{"compound": "In5Ag", "space_group": "#65", "system": "+1.6% biaxial strain in the (100) plane", "method": "r2SCAN", "electronic DOS in a window of about ±0.2 eV centered on the Fermi energy [states/eV per atom]": 0.413, "strain energy per atom [meV per atom]": 2.542, "mean in-plane normal stress in the tension-positive convention [GPa]": 0.910}
{"compound": "alpha-elemental iron", "system": "-2.4% uniaxial strain along [111]", "method": "PBEsol", "electronic DOS in a window of about ±0.2 eV centered on the Fermi energy [states/eV per atom]": 0.942, "average Fermi velocity [10⁵ m/s]": 4.218, "spin polarisation in the vicinity of the Fermi level [%]": 42.51, "maximum local spin moment [Bohr magnetons]": 2.061, "magnetocrystalline anisotropy energy (positive for an easy axis) [meV per atom]": -0.010, "uniaxial magnetocrystalline anisotropy constant Ku (positive for easy axis) [MJ/m³]": -0.145, "expt.": "unstrained Fe (Im-3m): ordered moment = 2.2 μB (for Fe, polarized neutron diffraction); unstrained Fe (bcc, Im-3m): magnetic anisotropy constant = 0.0481 MJ/m³ (298 K, K1)"}
{"compound": "hcp elemental gadolinium", "space_group": "#194", "method": "HSE03", "electronic DOS in a window of about ±0.2 eV centered on the Fermi energy [states/eV per atom]": 0.593, "spin polarisation in the vicinity of the Fermi level [%]": -4.06, "maximum local spin moment [Bohr magnetons]": 7.136, "expt.": "ordered moment = 6.44 μB (single crystal, for Gd, local 4f moment by spin density integration, below saturation at unstated measurement temperature, excludes conduction electron polarization, polarized neutron diffraction)"}
{"compound": "Nb2AlMo", "space_group": "Fm-3m", "method": "HSE06", "electronic DOS in a window of about ±0.2 eV centered on the Fermi energy [states/eV per atom]": 0.804, "average Fermi velocity [10⁵ m/s]": 4.172}